Calculations on CuNa5O2Te (P4/mmm) (+2.4% shear deformation between [100] and [001]) with HSE yield a calculated bandgap of 2.7 eV.
Calculations on CHfNW (P3m1) with vdW-DF-C09 yield a calculated bandgap of 0.0 eV.
With PBEsol+D3, we obtain for Ag3Na2P2Rb (R-3m) a calculated bandgap of 0.5 eV.
Calculations on SnSr2Te3 (P-3m1) (at the lattice parameters of Ca2SnTe3) with HSE yield a calculated bandgap of 1.8 eV.